Computed values

Within DFT-HSE06, substitutional In on the Au site in tetragonal intermetallic Sr2Au2Bi (P4/mbm) (1 in 12) is found to have a mean density of states in a window of roughly ±0.4 eV centred on E_F of 0.432 states/eV per atom.
Within optPBE-vdW, the (110) surface of FeRhCoGa (F-43m) (4.1 Å film) (remark: doubtful: it includes the strain energy of another functional's geometry) is found to have a surface energy γ of 1.84 J/m².
Within r²SCAN+D3(BJ), monoclinic N2S3Cl2 (P21) is found to have a calculated E_g of 1.74 eV.
Within DFT (LDA), a neutral Cu-site vacancy in tetragonal intermetallic Ag4CuIn (P4/mmm) (24-atom cell, from the pure elements) (remark: doubtful: it includes the strain energy of another functional's geometry) is found to have an E_f of 0.71 eV.
The (0001) surface of Mg3Au2Ag2 (R-3m) (13.4 Å film) was studied in DFT-PBEsol (remark: doubtful), where its mean density of states in a window of roughly ±0.2 eV centred on E_F equals 0.274 states/eV per atom.
Within PET-OMat-S (machine-learned potential), a neutral Te vacancy in MgPd7Te2 (I4/mmm) (30-atom cell, from the pure elements) is found to have an E_f of 2.27 eV.
Within DFT-r2SCAN, the (110) surface of V4MoMn5 (P4/mmm) (4.0 Å film) is found to have a mean distance to the closest neighbouring atom of 2.305 angstrom, a slab thickness d between the centres of the outermost atoms of 2.130 angstrom and a shortest interatomic contact of 2.284 angstrom.
Within MACE-MPA-0 (machine-learned potential), a neutral O interstitial in tetragonal Pd6AgSb (palladium silver antimonide) (P4/mmm) (32-atom cell, from the pure elements) is found to have an E_f of 0.71 eV.
Within HSE06+D3(BJ), a 2D sheet of monoclinic NbWMoSe6 (niobium tungsten molybdenum selenide) (Cm) (2 layers) (remark: doubtful: the average over energy may be far from the value at the Fermi level itself, and can even change the other way) is found to have a mean density of states in a window of roughly ±0.2 eV centred on E_F of 0.368 states/eV per atom.
The (110) surface of CV2 (Pbcn) (10.6 Å film) was studied in DFT (LDA), where its WF equals 3.38 eV.
Within DFT-r2SCAN, the (100) face of monoclinic intermetallic CoNi4Cu5 (C2/m) (18.6 Å film) is found to have a WF of 4.43 eV.
Within DFT-r2SCAN, substitutional Zn on the Hg site in tetragonal Cu2HgO4 (copper mercury oxide) (I41/a) (1 in 4) is found to have a unit-cell parameter a of 5.662 angstrom, a lattice parameter c of 9.349 angstrom, an average distance from the dopant site to its 8 nearest neighbors of 2.311 angstrom and a ΔV_atom/V_atom of -3.463 %.